- amorphous Si3N4 with 4.3 NH2 and 4.3 NH per nm², reaction [C5H7O2]* + Hf(NMe2)4 → NMe2* + [C5H7O2]Hf(NMe2)3 (Hf(NMe2)4 = tetrakis(dimethylamido)hafnium) at a full inhibitor layer of acetylacetone (enol) (bound by Hacac + NH2* → C5H7O2* + NH3; 3.4 per nm²), less one molecule per cell,, 1.16 nm² cell: HSE06-D3(BJ)//r2SCAN+rVV10 (remark: not checked against measurements; from a constrained structure, not a true saddle; its edge-sharing tetrahedra may be unusually reactive; one patch of a glass that a learned potential made; the slab has a lower form) transition-state energy (relative to the separated reactants) 3.21 eV, activation barrier (from the adsorbed state) 4.14 eV
- pristine W(110), reaction Mo(cht)(CO)3 → C10H7MoO3* + H* (by C-H scission; Mo(cht)(CO)3 = tricarbonyl(cycloheptatriene)molybdenum) at a full inhibitor layer of acetic acid (bound by AcOH → C2H3O2* + ½ H2; 7.4 per nm²), A = 1.48 nm² per cell: optB88-vdW//r2SCAN+rVV10 (remark: not checked against measurements; from a constrained structure, not a true saddle; the inhibitors move aside, over an unknown barrier) transition-state energy (relative to the separated reactants) 6.86 eV, activation barrier (from the adsorbed state) 7.64 eV, shift of the transition-state energy by the inhibitor (inhibited less uninhibited surface, each at its best site) 11.57 eV
- amorphous SiO2 with 4.1 OH per nm², reaction O-[C3H9Si]* + Si2Cl6 → O-Si(SiCl3)Cl2* + [C3H9Si]Cl at a full inhibitor layer of (dimethylamino)trimethylsilane (bound by SiMe3(NMe2) + H* → SiC3H9* + C2H7N; 2.8 per nm²), 1.45 nm² cell: r2SCAN+rVV10 (remark: not checked against measurements; an unconfirmed saddle; one patch of a glass that a learned potential made; the slab has a lower form) transition-state energy (relative to the separated reactants) 1.64 eV, activation barrier (from the adsorbed state) 2.14 eV
- pristine Ru(0001), reaction AlMe2(OiPr) → AlMe(OiPr)* + Me* (AlMe2(OiPr) = isopropoxodimethylaluminium) at a full inhibitor layer of butanethiol (bound by BuSH → C4H9S* + ½ H2; 5.7 per nm²), less one molecule per cell,, A = 1.57 nm² per cell: optB88-vdW//r2SCAN+rVV10 (remark: not checked against measurements; the top may be a constrained point on the way into the layer) transition-state energy (relative to the separated reactants) -0.52 eV